Nb11Fe (#71) by SevenNet-0 (machine-learned potential) -> bulk elastic modulus 179 GPa
TaMoCo2 (Cmmm) by DFT (r2SCAN) -> bulk elastic modulus 256 GPa
CuHg2GaTe2S2 (#5) by PET-OMat-S (machine-learned potential) -> bulk elastic modulus 46 GPa
ordered Mo0.75W0.25O2 (#221) by hybrid DFT (HSE06) -> bulk elastic modulus 312 GPa
Ta2WNb3 (Amm2) by DFT (PBEsol) -> bulk elastic modulus 210 GPa
La2O (P63mc) by MACE-MPA-0 (machine-learned potential) -> bulk elastic modulus 50 GPa
ordered MgSi0.5Ge0.5As2 (#82) by DFT (PBEsol) -> bulk elastic modulus 59 GPa
CsRb2Ir3Te6 (#8) by DFT (PBEsol) -> bulk elastic modulus 49 GPa
HgYAuGa (#216) by DFT (PBEsol) -> bulk elastic modulus 91 GPa
La6TeS12 (#148) by DFT (PBEsol) -> bulk elastic modulus 60 GPa
TaNb3Pt (#8) by PET-OMat-S (machine-learned potential) -> bulk elastic modulus 188 GPa
ordered In0.25Ga0.75P0.25Sb0.75 (#38) by DFT (PBEsol) -> bulk elastic modulus 52 GPa